Compound & Symmetry & System & Theory & Remark & Result \\
\hline
gas-phase ion-pair formation e⁻ + PH(OMe) → PH⁻ + OCH3⁺ (rearranged) + e⁻ & - & - & CCSD(T)//ωB97X-D3(BJ) & not checked against measurements & thermochemical threshold E_th(0 K) 9.49 eV \\
α-AlF₃(01-12) decorated with a single added AlF₃ unit & - & ligand transfer F* + SiCl4 → Cl* + SiFCl3, which hands Cl to the added Al atom (originally bonded to 5 F; already with 2 Cl in place of as many F), cell area 1.92 nm² & r2SCAN+rVV10 & this method missed its lab check on barriers; a higher saddle may lie on the way; other bonds change too; the barrier may be largely the molecule's release from another site; the product has a lower form & max_(i<j) (E_j − E_i) along the reaction path, including desorption 1.33 eV \\
amorphous InGaZnO4 (cooled at 3 K/ps) & - & H atom (of a hydroxyl; nearest O at 0.978 and 1.84 Å; its O has Ga at 1.90 Å (which has 4 O), Ga at 2.03 Å (5 O)) at interstitial H (charge +1; as a hydroxyl; nearest metals Ga at 2.3 Å, Ga at 2.4 Å, In at 2.6 Å, Ga at 3.0 Å and Ga at 3.0 Å) & r2SCAN & such values missed their lab check, which had only other elements; a learned potential made the glass & ²H quadrupole coupling C_Q (eQV_zz/h) 0.247 MHz; η_Q 0.05 \\
amorphous SiO2 with 4.1 OH per nm² & - & reaction O-H* + Ru(EtCp)2 → O-Ru(EtCp)* + EtCpH (Ru(EtCp)2 = bis(ethylcyclopentadienyl)ruthenium) at a full inhibitor layer of butanoic acid (bound by nPrCOOH + OH* → C4H7O2* + H2O; 3.4 per nm²), less one molecule per cell,, 1.45 nm² cell & ωB97M-V//r2SCAN+rVV10 & not checked against measurements; an unconfirmed saddle; one patch of a glass that a learned potential made; the slab has a lower form & transition-state energy referenced to the reactants at infinite separation 1.34 eV; surface reaction barrier starting from the adsorbed state 2.25 eV \\
O-deficient site (V_O) with added H close to the a-HfO₂/a-InGaZnO₄ interface & - & a-InGaZnO₄ side of interface 1, d = 2.4 Å & HSE06 & one site in one model; shallow levels aren't counted; the passivant doesn't stay bonded at the defect; includes a wider rearrangement of the stack; its depth differs with its charge & stable charge q between the valence and conduction band edges of a-InGaZnO₄ 3 e \\
gas-phase dissociative ionization e⁻ + NbO(OMe)3 → NbO(OMe)2 + OCH3⁺ (rearranged) + 2 e⁻ & - & - & ωB97M-V//ωB97X-D3(BJ) & not checked against measurements & thermochemical threshold E_th(0 K) 11.70 eV \\
α-Al₂O₃ & R-3c & nitrogen-vacancy pair (N(O)–V(O)), most stable configuration of each charge state & r2SCAN & not checked against measurements & lowest eigenvalue of the elastic dipole tensor in charge state -1, with the Fermi level at the VBM (positive for lattice expansion) -2.9 eV; second-largest principal value of the elastic dipole tensor P_ij at q = -1 with the Fermi level at the valence band edge (positive sign for expansion) 3.2 eV; maximum eigenvalue of the elastic dipole tensor P_ij for q = -1 and E_F = E_VBM (positive = expansive) 8.4 eV \\
thermal ALD of Al3Ti on Al-terminated Al3Ti(110) from Ti(N(CH3)2)3Cp, then AlI3, then H2 & - & doses: 10 Pa for 2 s then 100 Pa for 10 s then 100 Pa for 10 s, with 5 s purges & a mean-field microkinetic model on r2SCAN+rVV10//rev-vdW-DF2 (worse than guessing on published processes) & this model missed its lab check; the model has no sink for the precursor's carbon, so any that stays limits growth; saturation is unsure, as dense layers rebuild the surface; no growth of Al3Ti, with solid TiC favoured; that may be false, as this functional puts deposition too far uphill & net GPC (Al, 100 °C) 0.00 atoms/nm²; net GPC (Ti, 100 °C) 0.00 atoms/nm²; net GPC (Al, 300 °C) 0.00 atoms/nm²; net GPC (Ti, 300 °C) 0.00 atoms/nm² \\
(30-32) twin boundary in WC-type MoP & - & - & r2SCAN & not checked against measurements & grain-boundary energy, γ_GB 1.660 J m⁻²; ΔV/A 0.50 Å \\
4H-SiC(0001):H (one Si–H bond per topmost Si) & - & reaction Si-H* + Ru(EtCp)2 → Si-Ru(EtCp)* + EtCpH (Ru(EtCp)2 = bis(ethylcyclopentadienyl)ruthenium), 0.98 nm² slab cell, gas phase at 10 Pa & transition-state theory on rev-vdW-DF2//r2SCAN+rVV10 & this method missed its lab check on sticking probabilities; a lower path may exist; crowded by its periodic images; on the hexagonally stacked one of this polytype's two terraces; the saddle covers only part of the step; the saddle may be that of another motion & log10(r_net / s⁻¹) per site at 150 °C, competing reactions neglected -33.1; log10(r_net / s⁻¹) per site at 250 °C, competing reactions neglected -26.8; log10(r_net / s⁻¹) per site at 350 °C, competing reactions neglected -22.6; log10(r_net / s⁻¹) per site at 450 °C, competing reactions neglected -19.5 \\
atomic Cl on the stepped Ir(211) surface & - & 1.4 Cl atoms/nm², most stable site & r2SCAN+rVV10 on rescaled rev-vdW-DF2 geometries & the same calculation in rev-vdW-DF2 missed its lab check on pure metals & adsorption energy (Cl taken from gaseous HCl minus ½ H2, negative if exothermic) -1.83 eV \\
Al & Fm-3m & under a constant hydrostatic tension of 2 GPa, in tension along [111], other stresses relaxed, stress and strain counted from the hydrostatic state & r2SCAN & past the first instability in r2SCAN & lateral strain in the [1-10] direction at 17.5% elongation -2.7 %; lateral strain in the [1-10] direction at 20% elongation -2.9 %; lateral strain in the [1-10] direction at 22.5% elongation -3.1 %; lateral strain in the [1-10] direction at 25% elongation -3.2 %; lateral strain in the [1-10] direction at 27.5% elongation -3.3 % \\
dimerized Ge(100)-(2×1), θ(H) = 1 ML, one H on every dimer atom & - & reaction Ge-H* + AlMe3 → Ge-AlMe2* + CH4 (ligand exchange on a hydrogen-ended surface), surface supercell of 1.28 nm² & RPBE//r2SCAN+rVV10 & not checked against measurements & barrier height referenced to the adsorbed state 0.69 eV; apparent barrier referenced to separated reactants 0.99 eV; activation energy of the reverse reaction starting from the adsorbed products 1.44 eV; ΔE‡_overall, largest rise from any state to a subsequent one, desorption step included 0.99 eV \\
hydroxylated wurtzite ZnO(0001) (5.6 bridging OH/nm²) & - & C atom (in C2H3O2; bonded to 2 O and C) of reacted acetic acid (split into C2H3O2 (on Zn) and H (on O)), surface coverage 0.92 nm⁻² & r2SCAN ΔSCF on r2SCAN+rVV10 geometries & not checked against measurements; the slab has an unscreened polarization field; other products may be lower; less sure, as electrons probably drifted into a level that the hole pulls down & C 1s core-electron binding energy shift (ΔCEBE) relative to C bound to 2 O and C in an isolated AcOH molecule -3.41 eV; core-hole screening contribution to the C 1s binding energy shift with respect to C bound to 2 O and another C in gaseous AcOH -2.11 eV \\
amorphous In-Ga-Zn oxide (In:Ga:Zn = 2:1:1) & - & Ga atom (neighbours O at 1.79, 1.85, 1.86 and 1.99 Å; nearest metal Zn at 2.88 Å; 2.07 Å from the defect) at an O vacancy (charge +2; the missing O was bonded to 1 In, 1 Ga and 1 Zn; nearest metals Ga at 2.1 Å, Zn at 2.1 Å, In at 2.3 Å, In at 3.7 Å and In at 3.8 Å) & LAK on r2SCAN geometries & such values missed their lab check; a learned potential made the glass & ⁷¹Ga C_Q 38.3 MHz; η_Q 0.42 \\
pair of neutral N and P atoms in vacuum & - & lowest-energy state found, zero impact parameter, as a function of c.m. collision energy & scalar-relativistic r2SCAN & not checked against measurements & distance of closest approach r_0 at E = 1 eV 1.160 Å; distance of closest approach r_0 at E = 3 eV 1.130 Å; distance of closest approach r_0 at E = 10 eV 1.052 Å; distance of closest approach r_0 at E = 30 eV 0.928 Å; distance of closest approach r_0 at E = 100 eV 0.722 Å; distance of closest approach r_0 at E = 300 eV 0.4931 Å \\